According to HSE06, Ag$_2$S$_2$Se$_2$SnSr in C2, monoclinic has a theoretical smallest direct band-gap energy E$_g$,dir of 1.40 eV, a theoretical electronic band gap E$_g$ with SOC included of 0.83 eV and a theoretical lowest direct bandgap including spin-orbit interaction of 1.40 eV.
According to r2SCAN, CaGaSnSr in Amm2, orthorhombic has a CIE 1976 lightness of 73, a color coordinate a* of 2, a b* value of -2 and a chroma C* of 3.
According to r2SCAN, CaRh$_4$Zn$_8$ in I4/mmm, tetragonal has a ⟨q$_{Bader}$⟩(Ca) of 1.40 e, a ⟨q$_{Bader}$⟩(Rh) of -0.77 e and a ⟨q$_{Bader}$⟩(Zn) of 0.21 e.
According to r2SCAN, AlO$_4$TiTl in Imm2, orthorhombic has a splitting of the top two valence bands of 0.05 eV.